rev-vdW-DF2 run on Ni(CO)4 adsorbed on Ni-terminated δ-Ni2Si(100) (axes b < a < c) precovered with 7.6 H per nm², 1.05 nm² cell (remark: the layer rearranges into a higher form than its reference, and a lower one may exist; an adsorbed state may be short-lived; it may split as it lands) finished: shortest adsorbate-surface Ni-Ni bond length = 2.50 Å, minimum adsorbate–surface C–Ni distance = 1.84 Å, longest Ni-C bond length in the adsorbate = 2.01 Å, longest C-O bond length in the adsorbate = 1.17 Å
rev-vdW-DF2 run on Ni(CH2CHCH2)2 adsorbate on Si-terminated NiSi2(111) bearing 15.6 Ni atoms nm⁻², supercell area of 1.15 nm² (remark: an adsorbed state may be short-lived) finished: shortest adsorbate-surface Ni-Ni bond length = 2.41 Å, minimum adsorbate–surface Ni–Si distance = 2.61 Å, minimum adsorbate–surface C–Ni distance = 2.03 Å, length of the longest C-C bond within the adsorbed species = 1.48 Å, longest Ni-C bond length in the adsorbate = 2.20 Å, r(Ni–H) within the adsorbate = 1.77 Å